According to DFT (r2SCAN), tetragonal Pt3Sb (#139) (remark: doubtful) has a density of states within about 0.2 eV of the Fermi energy of 0.155 states/eV per atom.

According to DFT-LDA, monoclinic CSi3 (#6) has a density of states within about 0.4 eV of the Fermi energy of 0.192 states/eV per atom.

According to rev-vdW-DF2, α-mercurous molybdate (+2.4% strain applied along the [001] axis) has a me* of 0.54 m₀.

According to PBE+D3(BJ), orthorhombic NbW2VS8 (#25) (-1% strain applied along the [100] axis) has a net magnetic moment μ of 0.1 μ_B/atom.